O-site vacancy in a low-density amorphous InGaZnO4 model (5.24 g/cm³), mean value over samples | DD-PBE0 + transition-state theory with r²SCAN prefactors (remark: a learned potential made the glass; not checked against measurements) | log10 of the defect diffusion coefficient in cm²/s at 100 °C, with the Fermi level at the CBM and trapping at charge 0: -37.1 | log10 of the defect diffusion coefficient in cm²/s at 200 °C, with the Fermi level at the CBM and trapping at charge 0: -29.2 | log10 of the defect diffusion coefficient in cm²/s at 300 °C, with the Fermi level at the CBM and trapping at charge 0: -24.1 | log10 of the defect diffusion coefficient in cm²/s at 400 °C, with the Fermi level at the CBM and trapping at charge 0: -20.5
hydroxylated monoclinic HfO2(-111), with 2.3 terminal OH and 2.3 bridging OH per nm², surface Hf atom (bonded to 6 O, and to N of the adsorbate; 1.8 Å below the adsorbate-free surface's top heavy atom; one of 2 alike) beside reacted Zr(NMe2)4 (split into C6H18N3Zr (on Hf and O) and C2H7N (with H from the slab, with no bond to the surface)), coverage 0.76 per nm² | PBEsol ΔSCF on r²SCAN+rVV10 geometries (remark: its lab check passed, but had no case like this; other products may be lower; less sure for a transition metal in a compound) | EB(Hf 4f7/2) − EB(substrate Hf 4f7/2): -0.07 eV
β-Ga2O3 in C2/m, interstitial N, net spin 0 μB at charge +3 and 1 μB at charge +2, in a metastable form at charge +3 | DD-r²SCAN (remark: the same atoms are lower as another defect; such values missed their lab check) | reorganization energy in charge state +3, from the optimized geometry of charge state +2: 1.62 eV | Huang–Rhys factor in charge state +3, starting from the geometry of charge state +2: 41 | effective vibrational energy ħΩ of the charge +3 state along the +3/+2 configuration coordinate: 36 meV | reorganization energy in charge state +2, from the optimized geometry of charge state +3: 1.76 eV | Huang–Rhys factor in charge state +2, starting from the geometry of charge state +3: 41 | effective vibrational energy ħΩ of the charge +2 state along the +3/+2 configuration coordinate: 40 meV
β-silicon nitride, interstitial hydrogen, direction-averaged, defect charge -1, carrier-phonon scattering not included | HSE06 (partly with r²SCAN force constants) + T-matrix and Boltzmann transport (remark: the same calculation in r2SCAN missed its lab check on dopants that give free carriers; the defect's scattering is probably a little low; this method makes the pure crystal's conductivity far too high; a defect's relative effect may be much too large) | threshold defect concentration (10% decrease in lattice thermal conductivity κ_lat, 300 K): 1.9e+19 per cm³ | threshold defect concentration (50% decrease in lattice thermal conductivity κ_lat, 300 K): 2.9e+20 per cm³